DFT results

HfZrSi2 (Pmc21), (010) surface, 5.3 Å film | MACE-MPA-0 (machine-learned potential) | surface energy: 2.2 J/m²
LiAlO2 (P41212), (001) surface, 7.9 Å film | HSE06@PBE | electron affinity: 2.2 eV
HfTiCSi (Pmc21, No. 26), (010) surface plane, thickness t = 4.8 Å | r²SCAN | work function: 4.2 eV
GaP | PBE+D3(BJ) (remark: doubtful: it includes the strain energy of another functional's geometry) | formation energy: -0.4 eV per atom [expt.: formation enthalpy = -24.4 kcal/mol (sphalerite, 298 K, dissociation pressure)]
CaCdF4 (R-3m, No. 166), (11-20) surface plane, thickness t = 3.8 Å | PBE+D4 | ionization potential: 7.5 eV
TiCoNiSi2 (I-4m2, No. 119), (100) surface plane, thickness t = 5.4 Å | GGA-PBEsol | work function: 4.7 eV
ordered W0.5Mo0.5Al5 (P312, No. 149), neutral W_{Al} (site 5 of 5), 36-atom host supercell | GGA-PBE | density of states within about 0.4 eV of the Fermi level: 0.263 states/eV per atom
TiSnSe4 (P3m1, No. 156), Ga_{Sn}, sublattice concentration 1/4 | SevenNet-0 (machine-learned potential) (remark: doubtful: it includes the strain energy of another functional's geometry) | substitution energy: -0.1 eV